MgPbS2 (I-42d) by DFT (PBEsol) -> electron effective mass m* 0.48 m₀
CS2 (Pbcn), at 1.5 GPa by r2SCAN0 (remark: doubtful: it includes the strain energy of another functional's geometry) -> H − H(P42/mnm) -8.67 meV/atom
Cl8Cs2Hg2Pd (C2/m) by WC -> harmonic average of the effective mass of holes over crystal directions 1.967 m₀
C4H9PO4S (Pc) by r2SCAN+rVV10 -> harmonic average of the effective mass of holes over crystal directions 1.677 m₀